(La, Nb)-codoped t-HfO₂ (P42/nmc) with dopants on 6.25% and 6.25% of cation sites, respectively (zero stress, one Hf₂₈La₂Nb₂O₆₄ special quasirandom structure (SQS)) was studied in PBEsol (remark: the same calculation in r2SCAN+rVV10 missed its lab check; the tetragonal cell is distorted, and is tetragonal only on average), where its ⟨ε^S⟩, static relative permittivity equals 38.6, its smallest principal component of the clamped static dielectric tensor equals 23.0, its intermediate principal static κ at fixed strain equals 44.1 and its largest principal low-frequency dielectric constant, clamped (fixed strain) equals 48.7.
Ba-substituted perovskite SrHfO₃ (2 Ba on Sr sites per 8 formula units) (constant-strain, single-domain values at 0 K for one stress-free quasirandom P21/m structure, pseudocubic axes ordered a ≤ b ≤ c) was studied in PBEsol (remark: the same calculation in r2SCAN+rVV10 missed its lab check), where its avg. static dielectric constant κ equals 33.4, its a-axis static dielectric constant equals 34.1, its static κ along the b axis equals 35.3 and its εc(0) equals 30.6.
monoclinic (P21/c) HfO2 with Sn on 6.25% of the cation sites (stress-free, one quasi-random Hf30Sn2O64 cell) was studied in PBEsol, where its ⟨ε^S⟩, static relative permittivity equals 18.1, its smallest principal component of the clamped static dielectric tensor equals 14.9, its intermediate principal static κ at fixed strain equals 18.7 and its largest principal low-frequency dielectric constant, clamped (fixed strain) equals 20.7.
(Y, Ta)-codoped t-Hf₀.₅Zr₀.₅O₂ (P42/nmc) with dopants on 6.25% and 6.25% of cation sites, respectively (polar-phase (001) in-plane lattice, ε∥ = -2%, this phase in its lowest-energy epitaxial orientation, single quasirandom Hf₁₄Zr₁₄Y₂Ta₂O₆₄ supercell) was studied in PBEsol (remark: the same calculation in r2SCAN+rVV10 missed its lab check; functionals disagree widely), where its ⟨ε^S⟩, static relative permittivity equals 53.6, its out-of-plane static dielectric constant at fixed strain, with the fourfold axis along the film normal equals 23.1, its smallest principal component of the clamped static dielectric tensor equals 22.8, its intermediate principal static κ at fixed strain equals 65.3 and its largest principal low-frequency dielectric constant, clamped (fixed strain) equals 72.7.
Sr-substituted polar orthorhombic Hf₀.₅Zr₀.₅O₂ with Sr on 6.25% of cation sites and 3.12% of the O sites vacant to compensate it (zero stress, one Hf₁₅Zr₁₅Sr₂O₆₂ special quasirandom structure (SQS)) was studied in HSE06, where its ⟨ε^S⟩, static relative permittivity equals 23.4, its long-axis (a) static dielectric constant, strain-clamped equals 21.3, its constant-strain static dielectric constant, b-axis component equals 23.4 and its κ along the polar axis c (static, fixed strain) equals 25.5.
Within LDA, a rutile TiO₂ supercell (8 formula units) containing 1 oxygen vacancy and 2 Al substituting for Ti (pseudomorphic (101) film on RuO₂, lowest-energy arrangement identified, space group P1, parent rutile axes, single-domain constant-strain response at 0 K) (remark: the same calculation in r2SCAN+rVV10 missed its lab check; undoped rutile TiO2 comes out much too soft) is found to have an avg. static dielectric constant κ of 43.8, a total (electronic + ionic) out-of-plane dielectric constant of 59.1, an a-axis static dielectric constant of 33.6, a static κ along the b axis of 31.7 and an εc(0) of 66.2.
Within PBEsol, monoclinic (P21/c) Hf₀.₅Zr₀.₅O₂ with Ta on 6.25% of cation sites and N on 3.12% of anion sites (zero stress, one Hf₁₅Zr₁₅Ta₂O₆₂N₂ special quasirandom structure (SQS)) is found to have a ⟨ε^S⟩, static relative permittivity of 19.9, a smallest principal component of the clamped static dielectric tensor of 16.3, an intermediate principal static κ at fixed strain of 20.8 and a largest principal low-frequency dielectric constant, clamped (fixed strain) of 22.5.
a rutile TiO₂ supercell (8 formula units) containing 1 interstitial H plus 1 B substituting for Ti (energetically most favorable arrangement found, no external stress, P1 space group, axes of the rutile parent cell with a ≤ b, single-domain fixed-cell response at 0 K) was studied in r2SCAN+rVV10 with PBEsol's Born charges and ε∞ (remark: this method missed its lab check; the cell is polar, so this may be a frozen ferroelectric's response; undoped rutile TiO2 comes out much too soft), where its avg. static dielectric constant κ equals 77.7, its a-axis static dielectric constant equals 75.6, its static κ along the b axis equals 86.2 and its εc(0) equals 71.3.